## tetragonal La₃SbN [P4/mbm]
r2SCAN+rVV10 results
product of resistivity and electron mean free path along the least favourable axis: 19.1 ×10⁻¹⁶ Ω m²

## Cr(N2H5)2(SO4)2 [P-1]
r2SCAN+rVV10 results
per-atom electron population of the occupied Cr(3d) states: 4.4
occupied Cr 3d band center relative to the valence band maximum: -1.70 eV
per-atom electron population of the occupied N(2p) states: 3.5
occupied N 2p band center relative to the valence band maximum: -9.22 eV
per-atom electron population of the occupied H(1s) states: 0.4
occupied H 1s band center relative to the valence band maximum: -9.86 eV

## hexagonal CrNiP [P6̄2m]
r2SCAN results
interband imaginary permittivity ε″ at 3 eV: 14
interband imaginary permittivity ε″ at 5 eV: 7.7

## Zr4CoNiSb2 [Pm]
r2SCAN results
density of states at the Fermi energy including spin-orbit interaction: 0.52 per eV per atom

## BaIr [P63/mmc]
r2SCAN results
formation energy: -0.31 eV atom⁻¹

## hexagonal Mg₆PdSb₂ [P6̄2m]
r2SCAN results
interband imaginary permittivity ε″ at 0.5 eV: 22
interband imaginary permittivity ε″ at 0.75 eV: 19
interband imaginary permittivity ε″ at 1 eV: 23
interband imaginary permittivity ε″ at 1.25 eV: 20
interband imaginary permittivity ε″ at 1.5 eV: 14
interband imaginary permittivity ε″ at 2 eV: 19

## TcOF2 [Pnna]
r2SCAN results
magnetic moment per atom: 0.00 μB/atom

## triclinic CoSb₃(PO₄)₆ [P1]
r2SCAN+U results
distance to the convex hull: 0.0 meV per atom
volumetric mass density: 3.74 g/cm3
energy of formation including the spin-orbit interaction: -2.097 eV atom⁻¹

## Sc3OsC3 [Cmcm]
r2SCAN results
optical dielectric constant (real part, 633 nm): 6.5
ε″(633 nm): 11

## monoclinic Ba₃Cu₂Sb₄ [C2/m]
r2SCAN+rVV10 results
single-crystal elastic constant C11: 67.1 GPa
single-crystal elastic constant C12: 26.4 GPa
single-crystal elastic constant C13: 19.3 GPa
single-crystal elastic constant C22: 105 GPa
single-crystal elastic constant C23: 34.6 GPa
single-crystal elastic constant C33: 58.0 GPa

## InIBr [C2]
r2SCAN+rVV10 results
electron effective mass at 17° from the normal to the ab plane: 2.0 mₑ
electron mass parallel to the b-axis: 2.5 mₑ
m_e* (17° from [100]): 3.7 mₑ

## C10H16ClNO [P21]
r2SCAN+rVV10 results
calculated smallest direct band-gap energy E_g,dir: 4.39 eV

## triclinic NiPd₂Sn₈ [P1̄]
r2SCAN results
density of states at the Fermi energy including spin-orbit interaction: 0.48 per eV per atom

## trigonal RuVCl₆ [P31m]
r2SCAN+U+rVV10 results
B/G: 1.90
longitudinal wave speed c_L: 3.06 km s⁻¹
shear-wave speed c_s: 1.70 km s⁻¹
Debye sound velocity v_D: 1.90 km s⁻¹
Debye characteristic temperature: 198 K
κ_L,min: 0.44 W/(m K)

## hexagonal LaPd₆P₄ [P6̄m2]
r2SCAN results
lightness in the CIE L*a*b* color space: 71
a* value: 1
CIE 1976 b* coordinate: 5
CIE 1976 a,b chroma: 6

## Sr2Pt3Ga4Ge [P-4m2]
r2SCAN results
calculated VBM–CBM gap: 0.00 eV